{"compound": "La2RhIn4Ge2", "space_group": "I4/mmm", "method": "MACE-MPA-0 (machine-learned potential)", "shear modulus (Hill average) [GPa]": 33.19, "Young's modulus (Hill average) [GPa]": 84.63, "elastic constant C11 [GPa]": 106.6, "elastic constant C12 [GPa]": 40.08, "elastic constant C13 [GPa]": 39.85, "elastic constant C33 [GPa]": 111.7}